First-principles data

harmonic transition-state theory on r2SCAN+rVV10//rev-vdW-DF2 run on F–H bond cleavage in adsorbed HF on Ir(100), leaving F* and H* (remark: the same calculation in rev-vdW-DF2 missed its lab check on barriers) finished: log10(k_1/s⁻¹), forward step, T = 200 °C = 7.5, log10(k_1/s⁻¹), forward step, T = 300 °C = 8.0, log10(k_1/s⁻¹), forward step, T = 400 °C = 8.4, log10(k_rev/s⁻¹) at 300 °C, per site at unit coverages = 4.0, log10 of the reactive sticking probability at 300 °C = -2.7
harmonic transition-state theory on rev-vdW-DF2 run on surface reaction H2(ad) → 2 H(ad) on Rh(111) with coadsorbed NH (7.9 nm⁻²), periodic surface cell of 1.01 square nanometres (remark: this method missed its lab check on clean surfaces' barriers; the layer rearranges into a higher form than its reference, and a lower one may exist) finished: log10(k_1/s⁻¹), forward step, T = 200 °C = 8.1, log10(k_1/s⁻¹), forward step, T = 300 °C = 8.6, log10(k_1/s⁻¹), forward step, T = 400 °C = 9.0, log10(k_rev/s⁻¹) at 300 °C, per site at unit coverages = 10.2, base-10 logarithm of the reaction probability per incident gas molecule at 300 °C, if not blocked by the layer = -3.9
harmonic transition-state theory on RPBE//rev-vdW-DF2 run on the reaction MoO2Br2* → MoOBr2* + O* on Mo(321) precovered with 6.3 Br per nm², 1.11 nm² cell (remark: the layer rearranges into a higher form than its reference, and a lower one may exist; may be too fast, as any rise to the separated fragments isn't counted) finished: log10(k_1/s⁻¹), forward step, T = 200 °C = 5.8, log10(k_1/s⁻¹), forward step, T = 300 °C = 6.9, log10(k_1/s⁻¹), forward step, T = 400 °C = 7.7, base-10 logarithm of the reaction probability per incident gas molecule at 300 °C, if not blocked by the layer = -4.9
harmonic transition-state theory on r2SCAN+rVV10//rev-vdW-DF2 run on reaction HCOOH* → HCO* + OH* on Ru(0001) precovered with 2.9 tmm per nm², 1.02 nm² cell, tmm: trimethylenemethane (remark: the same calculation in rev-vdW-DF2 missed its lab check on clean surfaces' barriers) finished: log10(k_1/s⁻¹), forward step, T = 200 °C = 10.9, log10(k_1/s⁻¹), forward step, T = 300 °C = 11.3, log10(k_1/s⁻¹), forward step, T = 400 °C = 11.6
harmonic transition-state theory on r2SCAN+rVV10//rev-vdW-DF2 run on breakdown of CCCC already adsorbed on Al/Ru-terminated RuAl(110) into CCC* and adsorbed C (remark: the same calculation in rev-vdW-DF2 missed its lab check on barriers; the slab's lower magnetic state isn't used) finished: log10(k_1/s⁻¹), forward step, T = 200 °C = 0.1, log10(k_1/s⁻¹), forward step, T = 300 °C = 2.4, log10(k_1/s⁻¹), forward step, T = 400 °C = 4.1, log10(k_rev/s⁻¹) at 300 °C, per site at unit coverages = 0.0
harmonic transition-state theory on r2SCAN+rVV10//rev-vdW-DF2 run on CH3CH(CH3)N(ads) → CH3CH(CH2)N(ads) + H(ads) on CoSi2(110) with mixed Co/Si termination (remark: the same calculation in rev-vdW-DF2 missed its lab check on barriers) finished: log10(k_1/s⁻¹), forward step, T = 200 °C = 1.1, log10(k_1/s⁻¹), forward step, T = 300 °C = 3.1, log10(k_1/s⁻¹), forward step, T = 400 °C = 4.5, log10(k_rev/s⁻¹) at 300 °C, per site at unit coverages = 4.6
harmonic transition-state theory on RPBE//rev-vdW-DF2 run on fragmentation of adsorbed CH3C(CH3)NCHCH into CH3C(CH3)N and C2H2 adspecies on Al-terminated Ni2Al3(10-11) finished: log10(k_1/s⁻¹), forward step, T = 200 °C = 8.3, log10(k_1/s⁻¹), forward step, T = 300 °C = 9.5, log10(k_1/s⁻¹), forward step, T = 400 °C = 10.3, log10(k_rev/s⁻¹) at 300 °C, per site at unit coverages = 1.5
harmonic transition-state theory on r2SCAN+rVV10//rev-vdW-DF2 run on the reaction Hf(N(CH3)2)2CpN* → Hf(N(CH3)2)CpN* + N(CH3)2* on Hf/N-terminated HfN(100) (remark: the same calculation in rev-vdW-DF2 missed its lab check on barriers) finished: log10(k_1/s⁻¹), forward step, T = 200 °C = 9.7, log10(k_1/s⁻¹), forward step, T = 300 °C = 10.3, log10(k_1/s⁻¹), forward step, T = 400 °C = 10.7, log10(k_rev/s⁻¹) at 300 °C, per site at unit coverages = 5.6
harmonic transition-state theory on RPBE//rev-vdW-DF2 run on reaction Ni(acac)2* → Ni(CH3C(O)CHC(CH2)O)(acac)* + H* on Ni/Si-terminated NiSi(111) precovered with 2.6 N(CH3)2 per nm², 1.54 nm² cell, acac: acetylacetonate (remark: the layer rearranges into a higher form than its reference, and a lower one may exist; an adsorbed state may be short-lived; a lower path, on which other bonds change too, may exist; only an estimate, as no saddle converged; may be too fast, as any rise to the separated fragments isn't counted; the reactant is unbound in this method, so this means little) finished: log10(k_1/s⁻¹), forward step, T = 200 °C = -3.8, log10(k_1/s⁻¹), forward step, T = 300 °C = -0.8, log10(k_1/s⁻¹), forward step, T = 400 °C = 1.3
harmonic transition-state theory on RPBE//rev-vdW-DF2 run on SiCl4(a) → SiCl3(a) + Cl(a) on Si-terminated TaSi2(10-12) predosed to a coverage of 15.7 F atoms/nm², periodic surface cell of 1.53 square nanometres (remark: the surface itself rearranges; the layer rearranges into a lower form than its reference; the layer has a lower arrangement that the search missed; the barrier may be far too high, as the path may not begin at the reactant's lowest pose; counts from the reactant's rearranged layer; the top may be too high, as its layer is in a higher form than the reactant's; the search may have missed a lower arrangement of the layer; may include a further rebuilding of the surface; may be too fast, as any rise to the separated fragments isn't counted; the reactant is unbound in this method, so this means little) finished: log10(k_1/s⁻¹), forward step, T = 200 °C = -20.6, log10(k_1/s⁻¹), forward step, T = 300 °C = -14.9, log10(k_1/s⁻¹), forward step, T = 400 °C = -10.9
harmonic transition-state theory on RPBE//rev-vdW-DF2 run on the reaction Al(CH3)* → Al* + CH3* on Pt(111) (remark: a much lower path may exist) finished: log10(k_1/s⁻¹), forward step, T = 200 °C = -3.8, log10(k_1/s⁻¹), forward step, T = 300 °C = -1.0, log10(k_1/s⁻¹), forward step, T = 400 °C = 0.9, log10(k_rev/s⁻¹) at 300 °C, per site at unit coverages = 7.5
harmonic transition-state theory on r2SCAN+rVV10//rev-vdW-DF2 run on reaction MoHCp2* → MoH(Cp)* + (Cp)* on Mo/Si-terminated tetragonal MoSi2(110) (remark: the same calculation in rev-vdW-DF2 missed its lab check on barriers) finished: log10(k_1/s⁻¹), forward step, T = 200 °C = 7.6, log10(k_1/s⁻¹), forward step, T = 300 °C = 8.6, log10(k_1/s⁻¹), forward step, T = 400 °C = 9.3, log10(k_rev/s⁻¹) at 300 °C, per site at unit coverages = 2.3
harmonic transition-state theory on RPBE//rev-vdW-DF2 run on the reaction Al(CH3CH(CH2)CH3)3* → Al(CH3CH(CH2)CH3)2* + CH3CH(CH2)CH3* on Al/Ni-terminated NiAl(110) precovered with 1.8 acac per nm², 1.64 nm² cell, acac: acetylacetonate (remark: may be too fast, as any rise to the separated fragments isn't counted; the reactant is unbound in this method, so this means little) finished: log10(k_1/s⁻¹), forward step, T = 200 °C = 11.3, log10(k_1/s⁻¹), forward step, T = 300 °C = 11.6, log10(k_1/s⁻¹), forward step, T = 400 °C = 11.8
harmonic transition-state theory on optB88-vdW//rev-vdW-DF2 run on SiH3CH3* → CH3* + SiH3* on Si/NbSi2(10-12) (Si-terminated substrate, 13.7 added Si/nm²), periodic surface cell of 1.53 square nanometres (remark: the same calculation in rev-vdW-DF2 missed its lab check on clean surfaces' barriers; the layer has a lower arrangement that the search missed) finished: log10(k_1/s⁻¹), forward step, T = 200 °C = -6.9, log10(k_1/s⁻¹), forward step, T = 300 °C = -3.8, log10(k_1/s⁻¹), forward step, T = 400 °C = -1.7, log10 of the reactive sticking probability at 300 °C = -14.8
harmonic transition-state theory on rev-vdW-DF2 run on the reaction W(CH3)6* → W(CH3)5* + CH3* on Si-terminated tetragonal WSi2(112) precovered with 3.2 N(CH3)2 per nm², 1.24 nm² cell (remark: this method missed its lab check on clean surfaces' barriers; may be too fast, as any rise to the separated fragments isn't counted) finished: log10(k_1/s⁻¹), forward step, T = 200 °C = 8.6, log10(k_1/s⁻¹), forward step, T = 300 °C = 9.3, log10(k_1/s⁻¹), forward step, T = 400 °C = 9.8, base-10 logarithm of the reaction probability per incident gas molecule at 300 °C, if not blocked by the layer = -2.7
harmonic transition-state theory on RPBE//rev-vdW-DF2 run on *Al(CH3)3Cl + *TiCl3 → *Al(CH3)2Cl + *Ti(CH3)Cl3 on Al-terminated Al3Ti(110) (remark: the path's real top is probably higher; only an estimate, as no saddle converged) finished: common logarithm of the rate constant of the forward reaction in s⁻¹ per site, at 200 °C and unit coverages = 11.5, common logarithm of the rate constant of the forward reaction in s⁻¹ per site, at 300 °C and unit coverages = 11.6, common logarithm of the rate constant of the forward reaction in s⁻¹ per site, at 400 °C and unit coverages = 11.7